Computed values

Formula; Space group; Functional; Remark; Energy of mixing ΔE_mix (reference states: HfTi2InC and HfV2InC, both in space group P4/mmm) [meV per atom]
InVTiHfC; Pmmm, no. 47; r2SCAN+SOC; doubtful: the cell and its end members may not have kept one structure; -22.45